Simulation summary

* cubic ZrPt3B [Pm-3m]: DFT-HSE06 (remark: without LO-TO splitting) highest-frequency Γ mode without LO–TO splitting 478 cm^-1
* monoclinic CuGe2As3 [Cc], constrained to the CuSn2As3 lattice: PET-MAD-S 1.6 (machine-learned potential) (remark: without LO-TO splitting) highest-frequency Γ mode without LO–TO splitting 232 cm^-1
* CsKLi2ZrSe4 [P2], -3% uniaxial strain along [100]: DFT-r2SCAN (remark: without LO-TO splitting) highest-frequency Γ mode without LO–TO splitting 433 cm^-1
* monoclinic Ga2SbB2P5 [Cm], constrained to the Ga2AlB2P5 lattice: MACE-MPA-0 (machine-learned potential) (remark: without LO-TO splitting) highest-frequency Γ mode without LO–TO splitting 533 cm^-1
* monoclinic MgHgTeSe [Cm]: PET-MAD-S 1.6 (machine-learned potential) (remark: without LO-TO splitting) highest-frequency Γ mode without LO–TO splitting 282 cm^-1
* ZnSnO3 [Amm2], on the lattice of ZnGeO3: PBE0+SOC (remark: without LO-TO splitting) highest-frequency Γ mode without LO–TO splitting 880 cm^-1
* HfNiCuIn [F-43m]: DFT-r2SCAN (remark: without LO-TO splitting) highest-frequency Γ mode without LO–TO splitting 183 cm^-1
* trigonal SnGeSSe3 [P3m1]: r2SCAN+D3(BJ) (remark: without LO-TO splitting) highest-frequency Γ mode without LO–TO splitting 338 cm^-1
* B2 NiAl [Pm-3m], +2% uniaxial strain along [110], other dimensions held: DFT-PBEsol (remark: without LO-TO splitting) highest-frequency Γ mode without LO–TO splitting 305 cm^-1
* Ni3C [R-3c]: DFT-PBEsol (remark: without LO-TO splitting) highest-frequency Γ mode without LO–TO splitting 705 cm^-1
* tetragonal K2PI5 [I4mm]: SevenNet-l3i5 (machine-learned potential) (remark: without LO-TO splitting) highest-frequency Γ mode without LO–TO splitting 327 cm^-1
* TiS2 [P42/mnm], at 4 GPa: PET-MAD-S 1.6 (machine-learned potential) (remark: without LO-TO splitting) highest-frequency Γ mode without LO–TO splitting 424 cm^-1